| crystal | space group | case | method | remark | result |
|---|---|---|---|---|---|
| metallic rhodium | Fm-3m, #225 | beryllium on the rhodium sublattice at the γ_us configuration for (111) slip by 1/6[11-2] | r2SCAN | - | Bader charge of Be (on the site nearest the fault plane) 1.48 e; distance from Be to its nearest atom (on the site nearest the fault plane) 2.593 Å; Bader charge of Be (far from the fault) 1.50 e; distance from Be to its nearest atom (far from the fault) 2.642 Å; relaxation volume (far from the fault) -3.7 Å³ |
| ZnSe | F-43m | Be on Zn's site at the intrinsic stacking fault on (111), charge 0 | r2SCAN | - | Bader charge of Be (on the site nearest the fault plane) 1.64 e; distance from Be to its nearest atom (on the site nearest the fault plane) 2.287 Å; Bader charge of Be (far from the fault) 1.64 e; distance from Be to its nearest atom (far from the fault) 2.285 Å; relaxation volume (far from the fault) -12.2 Å³ |
| zinc telluride | F-43m, #216 | Be_Zn at the (111) CTB, rotational twin, defect charge q = 0 | r2SCAN | - | Bader charge of Be (on the site nearest the fault plane) 1.56 e; distance from Be to its nearest atom (on the site nearest the fault plane) 2.498 Å; Bader charge of Be (far from the fault) 1.56 e; distance from Be to its nearest atom (far from the fault) 2.497 Å; relaxation volume (far from the fault) -12.8 Å³ |
| cobalt | P6_3/mmc, #194 | (0001) cleavage with Be replacing Co atoms at the fracture plane, Be in the uncleaved crystal, Be areal density 4.78 nm⁻², i.e. 1 per 4 primitive 2D cells, uncharged cell, interlayer spacing 1.98 Å at the cut | PBEsol | - | Bader charge of Be 1.29 e; shortest Be-Co distance 2.408 Å; magnetic moment of Be 0.11 μB; expansion normal to the sheet -0.05 Å |
| gallium(III) phosphide | F-43m, #216 | Be_Ga at the (111) CTB, rotational twin, defect charge q = -1 | r2SCAN (VASP) | - | Bader charge of Be (on the site nearest the fault plane) 1.6 e; shortest Be-P distance (on the site nearest the fault plane) 2.217 Å; displacement of Be off its site (on the site nearest the fault plane) 0.01 Å; Bader charge of Be (far from the fault) 1.6 e; shortest Be-P distance (far from the fault) 2.215 Å; displacement of Be off its site (far from the fault) 0.01 Å |
| wurtzite beryllia | P6_3mc, #186 | B_Be, charge +1, atom: Be with 4 O at 1.63 to 1.72 Å, 2.7 Å from the defect | r2SCAN | - | Bader charge of Be (ground state) 1.72 e; change in the Bader charge of Be (from the perfect crystal) 0.00 e |
| an extra Be atom in amorphous Si3N4 | - | charge 0, mean over cells | r2SCAN | a learned potential made the glass; the guest binds to a flaw of the glass in some cells | Bader charge of Be (at the start of migration) 1.73 e; net spin moment (at the start of migration) 0 μB; distance from Be to its nearest atom (at the start of migration) 1.61 Å; strain energy of the glass (at the start of migration) 4.85 eV |